At the LAK on r²SCAN geometries level, an O atom (bonded to 3 Ga; 3.60 Å from the defect) at an O vacancy holding one H (charge +1; as H on metal; the missing O was bonded to 1 In and 2 Ga; nearest metals Ga at 1.7 Å, Ga at 1.8 Å, In at 2.6 Å, Ga at 3.3 Å and In at 3.7 Å) in non-crystalline In-Ga oxide of metal composition In:Ga = 1:5 (remark: such values missed their lab check; a learned potential made the glass) shows a ¹⁷O NMR quadrupolar coupling parameter C_Q of 5.23 MHz.
At the rev-vdW-DF2//r²SCAN+rVV10 level, the reaction HF(g) → F(surface) + 1/2 H2(g) on HfN(100) surface carrying 1.2 adsorbed fluorine atoms per nm², with no adsorbates beforehand (surface area of 0.81 nm² per cell) (remark: not checked against measurements) shows a cumulative average reaction energy up to this coverage, starting from zero of -2.45 eV.
At the BEEF-vdW on rescaled rev-vdW-DF2 geometries level, Zr in place of one Si atom 1.9 Å below the Si-terminated PtSi(011) surface (axes b < a < c) (remark: the same calculation in rev-vdW-DF2 missed its lab check on pure metals) shows a substitutional formation energy E_form (Zr supplied by solid zirconium, Si removed to solid silicon) of 0.31 eV and an energy change on moving the impurity to this site from an equivalent site 5.1 Å below the surface of -0.02 eV.
At the DFT-r2SCAN level, the Mg-Ga pair (Mg_Si–Ga_Si) in α-quartz SiO2 (charge -1, atom: Ga with 4 O at 1.77 to 1.97 Å, part of the defect) shows a ground-state Bader charge of Ga of 1.97 e.
According to transition-state theory on r²SCAN+rVV10, the reaction Si-O + HCl → Si-Cl + H-O of one molecule with one Si-O bond in amorphous Si4O5N2 (at one 1.61 Å bond picked as typical, with the attacked Si bonded to 2 O and 2 N, and the leaving O to 2 Si at an angle of 167° to the bond) (remark: not checked against measurements; a learned potential made the glass; the highest of 2 saddles; a higher saddle may lie on the way; no tunnelling or back reaction) has a pre-exponential factor including the ZPE term at 25 °C (log10 of the value in s⁻¹) of 12.9, a log10(k/s⁻¹) at 400 °C, with the molecule already next to the bond of 5.0, a log10 of the number of reactions per bond per second at 400 °C when equilibrated with the gas at 1 bar of -6.5, a pre-exponential factor including the ZPE term at 400 °C (log10 of the value in s⁻¹) of 12.6, a log10(k/s⁻¹) at 900 °C, with the molecule already next to the bond of 8.1 and a log10 of the number of reactions per bond per second at 900 °C when equilibrated with the gas at 1 bar of -1.5.
At the DFT-HSE06 level, the Cu-Sc pair (Cu_i–Sc_Hf) in monoclinic HfO2 (M_tot = 1 μ_B at q = -1, M_tot = 0 μ_B at q = -2) (remark: one charge is never the lowest (negative U); such energies were too low in their lab check) shows a vertical photoionisation energy for electron release from charge state -2 of 1.81 eV.
According to DFT-HSE06, the C-C pair (C_O–C_O) in monoclinic ZrO2 (charge +1, spin 1/2, on the O site with 3 Zr at a mean 2.09 Å and the O site with 3 Zr at a mean 2.09 Å, about C1 symmetry, nucleus: Zr with 6 O at 2.04 to 2.29 Å and 1 C at 2.36 Å, 3.27 Å from the atom with the most spin) has a spin density integrated over the atom's Voronoi cell of 0.056 electrons, a PAW-sphere s spin population of the atom of 0.009 electrons, an integrated p spin density inside the atomic PAW sphere of 0.002 electrons and a d-orbital spin population in the atom's PAW sphere of 0.040 electrons.
At the transition-state theory on ωB97M-V//r²SCAN+rVV10 level, the reaction CH3* + H* → CH4(g) (recombinative desorption) at two top atoms that face each other across a trough (In-CH3 and P-H) on otherwise clean InP(110) (1.47 nm² cell) (remark: r2SCAN+rVV10 missed its lab check on barriers) shows a common logarithm of the reaction rate constant over the barrier (s⁻¹) at T = 400 °C of 2.1, a common logarithm of the reaction rate constant over the barrier (s⁻¹) at T = 550 °C of 3.9 and a common logarithm of the reaction rate constant over the barrier (s⁻¹) at T = 700 °C of 5.2.
According to LAK on r²SCAN geometries, ZnSe (F-43m) with Al on 6.25% of the Zn sites (1.4×10²¹ cm⁻³) (periodic array of neutral dopants, at the undoped r2SCAN lattice, no spin-orbit coupling) (remark: not checked against measurements) has a number of delocalised electrons contributed per dopant of 1.
According to r²SCAN molecular dynamics, a recoiling B atom in BN (hexagonal BN structure, bonded to 3 N, 192-atom cell at 0 K, at r2SCAN+rVV10's lattice, kicked about 3° off [-1010], 3° from pointing at a bonded neighbour, on a line that passes 0.1 Å from the N atom 1.4 Å ahead) (remark: not checked against measurements; from the kinematics of one head-on collision with a free atom) has a threshold H ion energy for any lasting displacement damage of 120 eV, a threshold He ion energy for any lasting displacement damage of 47.4 eV, a threshold B ion energy for any lasting displacement damage of 37.4 eV, a threshold F ion energy for any lasting displacement damage of 40.5 eV, a threshold Ar ion energy for any lasting displacement damage of 55.8 eV and a threshold As ion energy for any lasting displacement damage of 84.9 eV.
According to DFT-PBEsol, Gd,Si-codoped polar orthorhombic (Pca2_1) Hf0.5Zr0.5O2 with Gd on 6.25% and Si on 3.12% of the cation sites and compensating vacancies on 1.56% of the O sites (σ = 0, single SQS configuration, Zr15Hf14Gd2SiO63) (remark: not checked against measurements) has a tr(ε∞)/3 of 5.21.
At the HISS level, the vacancy-Hf pair (V_Ga–Hf_Ga) in beta-Ga2O3 (C2/m, No. 12) (at Ga sites with 4 O neighbors (average 1.84 Å) and 4 O neighbors (average 1.84 Å), spin moment 1 μB in the +1 charge state and 2 μB in the 0 charge state, with the +1 charge state in a metastable structure) (remark: it has rearranged away from the named sites; one charge is never the lowest (negative U); may be a broken-symmetry spin state; its two charges lie on unlike sites; this method missed its lab check) shows a charge-state transition level (0/+1) referenced to the VBM of 0.83 eV and a charge-state transition level (0/+1) under the CBM of 4.56 eV.
According to HISS, H interstitial close to the Ge(001)/SiO2 interface (1.0 Å from interface 2 in a-SiO2, bonded to 1 O for q = +1 and to 1 Ge for q = -1) (remark: one site in one model; its rebonding leaves an atom further out short of a bond; its depth differs with its charge; the same calculation in HSE06 missed its lab check) has a Fermi energy relative to the Ge VBM at which charge states +1 and -1 are equally stable of 0.74 eV.
At the DFT-r2SCAN level, a Zn atom (bonded to 4 O; to 5 O without the defect; 2.50 Å from the defect) at an O vacancy (charge 0; the missing O was bonded to 1 In, 1 Ga and 1 Zn; nearest metals Ga at 1.5 Å, In at 1.8 Å, Zn at 2.5 Å, Ga at 3.3 Å and Ga at 3.5 Å) in amorphous oxide with a metal composition of In:Ga:Zn = 1:4:1 (remark: not checked against measurements; a learned potential made the glass; with the core hole its sign may differ) shows a Zn 1s binding energy shift without final-state effects, relative to the Zn average in the defect-free film of 0.30 eV and a change in the atom's initial-state Zn 1s binding energy on introducing the defect of 0.23 eV.
According to RPBE//rev-vdW-DF2, the reaction 1/14 Mo5Si3(s) + SiH2I2(g) → 5/14 MoSi2(s) + 1/2 SiI4(g) + H2(g) (remark: not checked against measurements) has a ΔE_elec of reaction of -0.21 eV, a Gibbs reaction energy at 200 °C, all gases at 1 bar each of -0.38 eV, a Gibbs reaction energy at 300 °C, all gases at 1 bar each of -0.40 eV and a Gibbs reaction energy at 400 °C, all gases at 1 bar each of -0.43 eV.
At the ωB97M-V/SMD//B3LYP-D4 level, transition state 1 of the Si(OH)2F-OSi(OH)3 + HF2⁻ reaction in water (Si–O scission, cluster model of SiO2) (4 further explicit waters, etchant at 1 mol/L, associative path; at this point: Si-F forms and H transfer) shows a Wiberg bond index (WBI) for the Si-O bond to the departing group of 0.70, an intrinsic atomic orbital partial charge on the central silicon atom of 1.97 e, an IAO charge q(O) of the leaving atom of -1.02 e and a Wiberg index of the developing Si···F bond of 0.19.